DFT results

| Compound | Space group | Case | Functional | Remark | Result |
|---|---|---|---|---|---|
| a-SiO2 (4.1 OH/nm²) | - | bis(cyclopentadienyl)dihydridomolybdenum adsorbed on a full inhibitor layer of bis(dimethylamino)dimethylsilane (bound by SiMe2(NMe2)2 + H* → SiC4H12N* + C2H7N; 2.1 per nm²), less one molecule per cell,, A = 1.45 nm² per cell | optB88-vdW//r2SCAN+rVV10 | not checked against measurements; one patch of a glass that a learned potential made; the reference layer relaxed to a lower form; the slab has a lower form | molecular ΔE_ads (negative for binding) -1.02 eV |
| single gas-phase pair of neutral K and Lu atoms | - | unrestricted formalism, lowest electronic state obtained | scalar-relativistic r2SCAN | - | ⟨S**2⟩ at r = 1.3 Å 1.01; ⟨S**2⟩ at r = 1.4 Å 1.01; ⟨S**2⟩ at r = 1.5 Å 2.01; ⟨S**2⟩ at r = 1.6 Å 2.01; ⟨S**2⟩ at r = 1.8 Å 2.04; ⟨S**2⟩ at r = 2 Å 2.02 |
| amorphous InGaZnO4 of low density (5.24 g/cm³) | - | Ga atom (neighbours O at 1.84, 1.87, 1.92, 2.07 and 2.09 Å; nearest metal Ga at 3.08 Å; 2.52 Å from the defect) at interstitial H (charge +1; as a hydroxyl; nearest metals Ga at 2.4 Å, Ga at 2.5 Å, Ga at 2.5 Å, Ga at 2.6 Å and Zn at 2.8 Å) | HSE06 ΔSCF on r2SCAN geometries | not checked against measurements; a learned potential made the glass; without the cell's charged background, about 0.2 eV higher per unit of positive charge | Ga 2p core-level binding energy shift relative to the Ga average in the defect-free film 0.69 eV |
| B1 MgO | - | Cl_i migration, path: the lowest for long-range travel, charge +1 | DFT-r2SCAN | not checked against measurements | lowest principal value of the elastic dipole difference, saddle point minus orientation-averaged ground state (positive = expansive) -10.5 eV; middle principal value of the elastic dipole difference between the transition state and the orientational average of the ground state, positive for expansion -2.1 eV; max. principal value of the migration dipole tensor, transition state minus orientational average of the ground state (> 0 for expansion) 10.3 eV |
| Rh in place of one Si atom in the top plane of the Si-terminated CoSi2(111) surface | - | Rh relaxes off the site | rev-vdW-DF2 | this method missed its lab check on pure metals; the thin clean slab is slightly more stable with its upper planes slid | ΔE_sub (Rh from Rh(s), Si to Si(s)) 0.20 eV; seg. energy (ref. like site at depth 6.1 Å, negative favors this site) -0.08 eV |
| Cl on O's site in amorphous In-Ga-Zn oxide (In:Ga:Zn = 5:1:3) | - | at an O site originally bonded to Zn at 1.99 Å, In at 2.08 Å, Zn at 2.12 Å, In at 2.19 Å, Fermi level at the conduction band minimum, against ½Cl2 and ½O2 | DD-PBE0 | a learned potential made the glass; not checked against measurements; one site in one model; may include the glass's own relaxation; includes a lasting rearrangement of the glass | E^f (q = -1) 3.29 eV |
| graphite(0001) | - | one impact of a neutral 5 eV Ar atom, incident at 60° from the normal, on a line that passes 1.74 Å from C at the top and 1.03 Å from C at the top, slab at 0 K | r2SCAN molecular dynamics | the total energy wasn't well conserved; the error in the total energy is over a tenth of the energy lost; one trajectory, not a mean | residual kinetic energy of the retained atoms when the run ends at 244 fs 0.98 eV; final potential energy gain after 244 fs 0.09 eV; final energy loss to the surrounding solid through damping after 244 fs 0.37 eV |
| TiAlN2 | #141 | Sn_i migration, ordered phase of the alloy | PBEsol on r2SCAN geometries | not checked against measurements; a lower, disordered structure isn't counted | migration energy for three-dimensional diffusion 1.81 eV; E_sol of Sn at the highest saddle point (μ_Sn = E_bulk) 15.81 eV; ΔE (true interstitial − most stable form, on a host atom's site) 0.98 eV; diffusion barrier between interstitial sites, excluding paths that rest on a host atom's site 1.05 eV |
| dissociation of TiBr4* into TiBr3* and Br* on the Si-terminated C54 TiSi2(111) surface precovered with 10.3 Cl atoms/nm² | - | in-plane cell area 1.36 nm² | harmonic transition-state theory on RPBE//rev-vdW-DF2 | the layer has a lower arrangement that the search missed; the saddle has no imaginary mode on a rigid slab; the surface itself rearranges; counts from the reactant's rearranged layer; the top may be too high, as its layer is in a higher form than the reactant's; may include a further rebuilding of the surface; may be too fast, as any rise to the separated fragments isn't counted | common logarithm of the reaction probability per surface collision from the gas phase at 300 °C, layer blocking not included -23.6 |
| cubic Sc2O3 | Ia-3 | vacancy of Sc next to interstitial H, charge -2, on the Sc site with 6 O at 2.08 to 2.16 Å | DFT-r2SCAN | such values missed their lab check | initial-state O 1s core-level binding energy shift relative to the pristine crystal for an atom 1.5 Å from the defect center 0.37 eV; initial-state O 1s core-level binding energy shift relative to the pristine crystal for an atom 1.9 Å from the defect center -0.95 eV; initial-state ΔEB(O 1s), defective minus perfect crystal, for a single atom 2.6 Å from the defect centre (lower signed value of 2 site types there) -1.14 eV; O 1s BE shift vs. defect-free bulk in the initial-state approximation (single atom 2.6 Å from the defect centre, higher-valued of 2 environments at this distance) -0.99 eV; initial-state O 1s core-level binding energy shift relative to the pristine crystal for an atom 2.7 Å from the defect center -1.15 eV; initial-state O 1s core-level binding energy shift relative to the pristine crystal for an atom 2.9 Å from the defect center -1.09 eV |
| amorphous oxide with a metal composition of In:Ga:Zn = 1:3:6 | - | O atom (bonded to 2 Ga and 1 Zn; to 2 Ga and 2 Zn without the defect; 2.81 Å from the defect) at an O vacancy holding two H (charge +2; as one H on metal and a hydroxyl; the missing O was bonded to 1 In, 1 Ga and 1 Zn; nearest metals Ga at 2.1 Å, Zn at 2.5 Å, In at 2.7 Å, Zn at 3.3 Å and Ga at 3.5 Å) | DFT-r2SCAN | not checked against measurements; a learned potential made the glass; without the cell's charged background, about 0.2 eV higher per unit of positive charge; with the core hole its sign may differ | initial-state O 1s core-level binding energy shift relative to the O average in the defect-free film 0.13 eV; initial-state chemical shift of the O 1s XPS binding energy from the same atom's defect-free value -0.33 eV |
| XeF2 adsorbed on bare Mo(110) | - | coverage 0.89 per nm², reacted: split into Xe (on Mo) and 2 × F (on Mo), 2 Xe-F bonds opened | vdW-DF2 | the same calculation in r2SCAN+rVV10 missed its lab check | reactive chemisorption energy, gas-phase reference (negative = exothermic) -6.90 eV |
| monoclinic HfO2 | #14 | substitutional yttrium impurity at the hafnium site (Y_Hf), charge +1, spin 1, about C1 symmetry, nucleus: Y with 7 O at 2.17 to 2.36 Å, part of the defect, 2.36 Å from the atom with the most spin | DFT-HSE06 | a lower, rearranged state exists | atomic spin population (Voronoi partitioning) -0.002 electrons; p-projected spin magnetization within the atom's PAW sphere 0.001 electrons; Nd↑ − Nd↓ in the atom's PAW sphere -0.005 electrons; f component of the site's PAW-sphere spin magnetisation 0.002 electrons |
| bilayer α-In2Se3 (tetrahedral sides facing away from each other) sliding from AbBcA BaCcB to AbBcA CbAaC stacking | - | stacking notation starts at the bottom, capitals mark anions | rev-vdW-DF2 | not checked against measurements; a layer's own planes slip at some shifts, so it may keep its form only by symmetry; sensitive to the choice of valence shells | binding energy per area between adjacent layers 17.30 meV Å⁻²; τ_max for interlayer sliding 360 MPa |
| amorphous In-Ga-Zn oxide (In:Ga:Zn = 1:3:2) | - | Zn atom (neighbours O at 1.92, 1.95 and 2.33 Å; H at 1.65 Å; nearest metal Zn at 2.90 Å; 1.65 Å from the defect) at an O vacancy holding one H (charge 0; as H on metal; the missing O was bonded to 1 In, 1 Ga and 1 Zn; nearest metals Zn at 1.8 Å, Ga at 1.8 Å, In at 2.5 Å, Ga at 3.1 Å and Zn at 3.2 Å) | HSE06 on r2SCAN geometries | not checked against measurements; a learned potential made the glass; the isotropic part lacks core polarization; this form is never the stable one in HSE06 | zinc-67 isotropic hyperfine constant -7.6 MHz; ⁶⁷Zn hyperfine coupling Axx (smallest-magnitude principal value) -0.6 MHz; zinc-67 principal hyperfine parameter A of intermediate magnitude -10.1 MHz; ⁶⁷Zn hyperfine coupling Azz (largest-magnitude principal value) -12.2 MHz |
| gas-phase dissociative electron attachment e⁻ + nPrCOOH → CH3CH2CH2CO⁻ + OH | - | parent molecule: butyric acid | CCSD(T)//ωB97X-D3(BJ) | not checked against measurements | thermodynamic threshold energy at 0 K 4.19 eV |
| the aqueous cleavage of the Si-N bond of Si(NH2)(OH)2-N(SiH3)2 (a cluster model of silicon nitride) by F⁻ | - | 3 further explicit waters, etchant at 1 mol/L, associative path | ωB97M-V/SMD//B3LYP-D4 | this method missed its lab check; the change with temperature is unreliable; ωB97M-V's Si-N barriers are far below those from measured etch rates | ΔG‡ at 80 °C (maximum rise in G from the reactants or any prior minimum) 93.2 kJ mol⁻¹; log10 k (Eyring, per bond, k in s⁻¹, 80 °C, 1 M etchant) -0.9 |
| a free-standing (011) film of 8 cation layers cut from monoclinic (P21/c) ZrO2 | - | with 1 × (O added as a peroxide) on each face per 38 Å² cell | r2SCAN+rVV10 | not checked against measurements; the k-mesh can miss a band edge | ionization energy averaged over both surfaces 6.88 eV; mean of the top- and bottom-surface EAs 3.00 eV; theoretical E_gap (counting any surface states) 3.9 eV |
| complex formation step NH3 + [Fe(NH3)3(H2O)3]³⁺ ⇌ [Fe(NH3)4(H2O)2]³⁺ + H2O in aqueous medium | - | - | PBE0-D3(BJ)/SMD//B3LYP-D4 with 12 explicit outer waters | the same calculation in ωB97M-V/SMD missed its lab check; the method's mean absolute error on like measurements is 2.2 log units | base-10 logarithm of the binding constant K at 25 °C 2.1 |
| amorphous oxide with a metal composition of In:Ga:Zn = 2:1:1 | - | O atom (bonded to 1 In and 2 Ga at 1.85 to 2.24 Å), pristine, quenched model 6 | DFT-r2SCAN | such values missed their lab check; a learned potential made the glass | oxygen-17 quadrupolar coupling C_Q 5.45 MHz; EFG tensor asymmetry 0.33 |
| gaseous LaOBr | - | name: bromooxolanthanum | binary-encounter-Bethe (BEB) theory on Hartree-Fock orbitals with an ωB97M-V threshold | not checked against measurements; Hartree-Fock's electronic state may differ from DFT's | total cross section for ionization by electron impact at 10 eV 0.151 Å²; total cross section for ionization by electron impact at 12 eV 1.25 Å²; total cross section for ionization by electron impact at 15 eV 3.32 Å²; total cross section for ionization by electron impact at 20 eV 5.91 Å²; total cross section for ionization by electron impact at 30 eV 8.83 Å²; total cross section for ionization by electron impact at 50 eV 11.2 Å² |
| the reaction CH3CHCH2* → CH3CHCH* + H* on Rh(111) | - | - | RPBE//rev-vdW-DF2 | - | transition-state energy relative to the adsorbed reactant 0.55 eV; energy of the activated complex relative to the reactant in the gas phase 0.26 eV |
| an isolated pair of neutral Cl and Re atoms | - | lowest electronic state found, relative to the separate atoms | scalar-relativistic Hartree-Fock | not checked against measurements | interaction energy at a separation of 0.3 Å 7435.5 eV; interaction energy at a separation of 0.35 Å 4975.5 eV; interaction energy at a separation of 0.4 Å 3442.5 eV; interaction energy at a separation of 0.45 Å 2425.0 eV; interaction energy at a separation of 0.5 Å 1741.7 eV; interaction energy at a separation of 0.6 Å 962.4 eV |
| a 3-atom Mn cluster on bare cubic TaN(100), distorted | - | lowest form found, unreacted with the surface | DFT-PBEsol | the same calculation in r2SCAN+rVV10 missed its lab check; a much lower form may have been missed; rests on an intact structure that is metastable against reacting with the surface; a soft, vacancy-free slab, unlike the real crystal | binding energy per atom relative to isolated adatoms (positive = bound) 0.56 eV; ΔE for detaching one adatom to infinite separation on the surface 0.76 eV; binding energy per atom relative to free atoms (positive = bound) 3.09 eV |
| single Cu adatom at a triangular-microfacet step edge (B step) on the (111) face of Pt | - | - | transition-state theory on PBEsol | the same calculation in r2SCAN+rVV10 missed its lab check on barriers | rate constant k(25 °C) per path for hops along the step's lower edge 6.9e+06 s⁻¹; rate constant k(100 °C) per path for hops along the step's lower edge 8.7e+07 s⁻¹; rate constant k(250 °C) per path for hops along the step's lower edge 1.6e+09 s⁻¹; rate constant k(400 °C) per path for hops along the step's lower edge 7.7e+09 s⁻¹ |
| aluminum–silicon co-doped tetragonal Hf0.5Zr0.5O2 (P42/nmc), on 12.5% and 6.25% of cation sites respectively, with 3.12% of O sites vacant as compensation | - | unstressed, disorder represented by a single Hf13Zr13Al4Si2O62 quasirandom cell | r2SCAN+rVV10 | the tetragonal cell is distorted, and is tetragonal only on average | mass per unit volume 7.390 g/cm³; effective frequency of the polar phonons 271 cm⁻¹ |
| gas-phase dissociation HfMe(OMe)⁺ → HfMe + OCH3⁺ (rearranged) | - | - | ωB97M-V//ωB97X-D3(BJ) | not checked against measurements | energy change on dissociation at 0 K 6.01 eV |
| the gas-phase dissociative ionization e⁻ + In(EtCp)Me2 → InMe2⁺ + EtCp + 2 e⁻ | - | - | PBE0-D3(BJ)//ωB97X-D3(BJ) | not checked against measurements | thermodynamic threshold energy at 0 K 8.28 eV |
| CuAl(001) surface | #12 | outer planes as cut: Cu/Cu/Al/AlCu at depths of 0.0/0.1/1.3/1.4 Å, axes: 12.1 × 4.1 × 6.9 Å | r2SCAN+rVV10//rev-vdW-DF2 | not checked against measurements | surface energy σ (at mid-range chemical potentials) 2.0 J m⁻² |
| NaCl-type YBi | - | - | RPBE + Boltzmann transport with electron-phonon scattering | the same calculation in r2SCAN missed its lab check; without dispersion, so weakly bound layers or chains may lie too far apart | phonon-limited electrical resistivity at 295 K 26.3 μΩ cm; electron mean free path λ at 295 K, from the ρλ product and the phonon-limited resistivity 24.6 nm |
| As(SiH3)2⁻(g) → As(SiH3)⁻(g) + SiH3(g) | - | - | ωB97M-V//ωB97X-D3(BJ) | not checked against measurements | energy change on dissociation at 0 K 3.28 eV |
| second transition state in the aqueous cleavage of the Si-Si bond of SiH(SiH3)F-SiH3 (a cluster model of silicon) by OH⁻ | - | 3 further explicit waters, etchant at 1 mol/L, associative path; at this point: Si-Si breaks | ωB97M-V/SMD//B3LYP-D4 | - | Si(central)–Si(leaving) Wiberg index 0.29; partial charge on the central Si from IAO population analysis 1.18 e; IAO charge q(Si) of the leaving atom -0.20 e |